r²SCAN run on Ni₃RhAs₈ (#10) finished: mean Bader basin volume (Ni) = 11.6 Å³, mean Bader basin volume (Rh) = 16.2 Å³, mean Bader basin volume (As) = 18.6 Å³
r²SCAN run on CsCa(NO2)3 (R3) finished: mean Bader basin volume (Cs) = 34.1 Å³, mean Bader basin volume (Ca) = 12.1 Å³, mean Bader basin volume (N) = 10.4 Å³, mean Bader basin volume (O) = 15.3 Å³